Simulation summary

- As1 Mg1 Pt5 (space group No. 123): DFT (r2SCAN) lattice constant a 3.950 angstrom, c-axis lattice parameter 7.125 angstrom
- As2 Cs2 Hg1 K2 (space group No. 166): DFT (r2SCAN) lattice constant a 5.902 angstrom, c-axis lattice parameter 30.14 angstrom
- Co5Ge3 (space group P63/mcm): DFT (r2SCAN) lattice constant a 6.866 angstrom, c-axis lattice parameter 4.762 angstrom, mass density 8.755 g/cm^3, average distance from each atom to its closest neighbor 2.340 angstrom, minimum interatomic distance 2.327 angstrom
- silver aluminium telluride (space group No. 122), beryllium at the silver position, 1 out of 10: DFT (PBEsol) lattice constant a 6.235 angstrom, c-axis lattice parameter 12.20 angstrom, mean dopant-site bond length (CN = 4) 2.487 angstrom, change in cell volume per atom -0.766 %
- Al2 Ir1 (space group No. 157): DFT (r2SCAN) lattice constant a 7.106 angstrom, c-axis lattice parameter 2.970 angstrom
- Hf2 Ni2 Si3 Zr1 (space group No. 12): DFT (r2SCAN) lattice constant a 9.841 angstrom, unit cell dimension b 3.834 angstrom, c-axis lattice parameter 12.91 angstrom, conventional-cell β 90.06 deg
- Cd6 S7 Zn1 (space group No. 22), gallium at the cadmium position (site 1 of 3), 1 out of 12: DFT (r2SCAN) lattice constant a 5.797 angstrom, unit cell dimension b 5.782 angstrom, c-axis lattice parameter 40.71 angstrom, mean dopant-site bond length (CN = 4) 2.365 angstrom, change in cell volume per atom -0.456 %
- PtAgCu3 (space group I4mm): DFT (r2SCAN) lattice constant a 2.783 angstrom, c-axis lattice parameter 17.27 angstrom